First-principles data

crystal & space group & system & method & remark & result \\
\hline
ordered Sn0.5Ge0.5Te & R3m & +1% (0001) biaxial strain & DFT (PBEsol) & - & energy relative to the unstrained structure 1.341 meV per atom; mean biaxial stress (tension positive) 0.784 GPa \\
ordered WSe1.25Te0.75 & P3m1 & uniaxial strain ∥ [1-100]: -1.5% & PBE+D3(BJ) & doubtful & electron effective mass 0.44 m_0 \\